Simulation summary

* Y6FeTe2 (P-62m), Se_Te defect, site fraction 1/6: DFT (r2SCAN) electronic DOS in a window of about ±0.4 eV centered on the Fermi energy 0.825 states/eV per atom, DOS spin polarization near E_F 5.74 %, largest on-site spin moment 2.602 Bohr magnetons
* Zr15TaAu4C8As4 (P3m1): LAK electronic DOS in a window of about ±0.4 eV centered on the Fermi energy 0.478 states/eV per atom
* Zr2Ti3CrN6 (Amm2), Va_N^× defect (site 3 of 6), supercell of 24 atoms: DFT (r2SCAN) electronic DOS in a window of about ±0.4 eV centered on the Fermi energy 0.365 states/eV per atom, DOS spin polarization near E_F -0.51 %, total magnetic moment per cell 5.499 Bohr magnetons, largest on-site spin moment 2.866 Bohr magnetons
* Y3Rh9Sn3Si2 (P-62m), Lu_Y defect, site fraction 1/6: r2SCAN+SOC electronic DOS in a window of about ±0.4 eV centered on the Fermi energy 0.272 states/eV per atom
* Zr2Ti3NbN6 (Pm): DFT (r2SCAN) electronic DOS in a window of about ±0.4 eV centered on the Fermi energy 0.387 states/eV per atom
* LaSc2O4 (I41/amd): optB88-vdW electronic DOS in a window of about ±0.4 eV centered on the Fermi energy 0.432 states/eV per atom
* Hf2Cr3Si (P63/mmc), Ge_Si defect, 25% Ge doping: hybrid DFT (HSE06) electronic DOS in a window of about ±0.4 eV centered on the Fermi energy 0.639 states/eV per atom
* Pt3Se4 (R-3m), N_i^× defect, supercell of 28 atoms: rVV10 electronic DOS in a window of about ±0.4 eV centered on the Fermi energy 0.413 states/eV per atom
* Hf2ZrTaS8 (P2/m), La_Hf defect (site 1 of 2), site fraction 1/4: OFR2 electronic DOS in a window of about ±0.4 eV centered on the Fermi energy 0.388 states/eV per atom
* Ti5Sn3O (P63/mcm): r2SCAN+D3(BJ)-ATM electronic DOS in a window of about ±0.4 eV centered on the Fermi energy 0.654 states/eV per atom
* SrMg3Cu8 (P3m1), Cd_Mg defect (next to 12 Cu and 4 Mg), site fraction 1/9: hybrid DFT (HSE06) electronic DOS in a window of about ±0.4 eV centered on the Fermi energy 0.279 states/eV per atom
* FePdSb4 (P21/c): hybrid DFT (HSE06) electronic DOS in a window of about ±0.4 eV centered on the Fermi energy 0.298 states/eV per atom
* Zn4Al3 (P63/m), Zn_Al^× defect, supercell of 28 atoms: MS-PBEl electronic DOS in a window of about ±0.4 eV centered on the Fermi energy 0.342 states/eV per atom
* Co2B (I4/mcm), Sn substituting for Co, 1 in 16: hybrid DFT (HSE06) electronic DOS in a window of about ±0.4 eV centered on the Fermi energy 0.191 states/eV per atom, DOS spin polarization near E_F 21.69 %, total magnetic moment per cell 22.5 Bohr magnetons, largest on-site spin moment 1.955 Bohr magnetons
* SnSi4C (Cm): optB88-vdW electronic DOS in a window of about ±0.4 eV centered on the Fermi energy 0.131 states/eV per atom
* MgPt4PdSb (P4/mmm), Va_Mg^× defect, supercell of 28 atoms: DFT (PBEsol) electronic DOS in a window of about ±0.4 eV centered on the Fermi energy 0.570 states/eV per atom